Crystal; System; Functional; Remark; ²⁵Mg Fermi contact term a_iso [MHz]; Axial component b of the ²⁵Mg hyperfine tensor (A∥ = A_iso + 2b) [MHz]
B1 MgO; Pd incorporated on the Mg sublattice (PdMg), charge +1, spin 1/2, about D4h symmetry, nucleus: Mg with 6 O at 2.07 to 2.20 Å, 4.24 Å from the atom with the most spin, mean of 4 alike; DD-PBE0 on HSE06 geometries; the isotropic part lacks core polarization; -0.54; -0.11